Computed values

Substitutional Ti on the Hf site (Ti_Hf) in cubic Hf-Mn-In compound HfMn4In (space group F-43m) (on 1 of 4 sublattice sites) was studied in PBEsol+DMFT, where its largest lasting magnetic moment of any d shell in the paramagnetic regime equals 2.909 μB and its largest unscreened (instantaneous) d-shell local moment equals 3.275 μB.
monoclinic CoSI (space group C2/m) was studied in PBEsol+DMFT, where its largest lasting magnetic moment of any d shell in the paramagnetic regime equals 0.066 μB and its largest unscreened (instantaneous) d-shell local moment equals 1.327 μB.
tetragonal Y-Co-Ga compound YCo4Ga8 (space group I4/mmm) was studied in PBEsol+DMFT, where its largest lasting magnetic moment of any d shell in the paramagnetic regime equals 0.216 μB and its largest unscreened (instantaneous) d-shell local moment equals 1.402 μB.
Within PBEsol+DMFT, substitutional Sb on the Si site (Sb_Si) in hexagonal manganese silicide (Mn5Si3) (space group P63/mcm) (8.33% Sb doping) is found to have a largest lasting magnetic moment of any d shell in the paramagnetic regime of 1.955 μB and a largest unscreened (instantaneous) d-shell local moment of 2.659 μB.
Within PBEsol+DMFT, the (101) facet of tetragonal barium nickel gold phosphide (BaNiAuP) (space group P4/nmm) (film 7.3 angstroms in thickness) is found to have a largest lasting magnetic moment of any d shell in the paramagnetic regime of 0.114 μB, a largest unscreened (instantaneous) d-shell local moment of 0.977 μB and a mass enhancement factor of 1.194.
A neutral Nb-on-Mo antisite (Nb_Mo) in tetragonal niobium molybdenum oxide (NbMoO4) (space group I-4m2) (30-atom supercell) was studied in PBEsol+DMFT, where its largest lasting magnetic moment of any d shell in the paramagnetic regime equals 0.187 μB and its largest unscreened (instantaneous) d-shell local moment equals 1.641 μB.
The (110) facet of monoclinic hafnium vanadium oxide (HfV2O6) (space group C2/m) (film 6.5 angstroms in thickness) was studied in PBEsol+DMFT, where its largest lasting magnetic moment of any d shell in the paramagnetic regime equals 0.980 μB and its largest unscreened (instantaneous) d-shell local moment equals 1.573 μB.
Within PBEsol+DMFT, Re substituting for Mn (next to 4 Co and 4 Mn) in inverse Heusler Mn2CoGa (space group F-43m) (1 in 16) is found to have a largest lasting magnetic moment of any d shell in the paramagnetic regime of 2.675 μB and a largest unscreened (instantaneous) d-shell local moment of 3.042 μB.
The (100) surface of Ba2VS4 (space group I4/mmm) (11.5 Å film) was studied in PBEsol+DMFT, where its largest lasting magnetic moment of any d shell in the paramagnetic regime equals 1.619 μB, its largest unscreened (instantaneous) d-shell local moment equals 2.233 μB and its mass enhancement factor equals 2.146.
The (001) surface of Hf2TiNi2 (space group Immm) (4.2 Å film) was studied in PBEsol+DMFT, where its largest lasting magnetic moment of any d shell in the paramagnetic regime equals 0.427 μB, its largest unscreened (instantaneous) d-shell local moment equals 1.671 μB and its mass enhancement factor equals 1.207.
GdCu2O4 (space group I41/a) was studied in PBEsol+DMFT, where its largest lasting magnetic moment of any d shell in the paramagnetic regime equals 0.318 μB and its largest unscreened (instantaneous) d-shell local moment equals 0.863 μB.
Within PBEsol+DMFT, tetragonal scandium ruthenium iron carbide (ScRuFe2C) (space group P4/mmm) is found to have a largest lasting magnetic moment of any d shell in the paramagnetic regime of 0.918 μB and a largest unscreened (instantaneous) d-shell local moment of 1.950 μB.